Calculated properties

r2SCAN meta-GGA gives monoclinic RbNCl [P21/c] a band gap Eg neglecting spin-orbit coupling (r2SCAN) of 4.35 eV.
r2SCAN meta-GGA gives rhombohedral rubidium potassium beryllium arsenide Rb2K2BeAs2 [R-3m] a band gap Eg neglecting spin-orbit coupling (r2SCAN) of 1.19 eV.
r2SCAN meta-GGA gives rhombohedral strontium mercury bromide Sr3HgBr8 [R-3m] a band gap Eg neglecting spin-orbit coupling (r2SCAN) of 2.11 eV.
r2SCAN meta-GGA gives Na3Mg2SbO6 [C2/m] a band gap Eg neglecting spin-orbit coupling (r2SCAN) of 4.10 eV.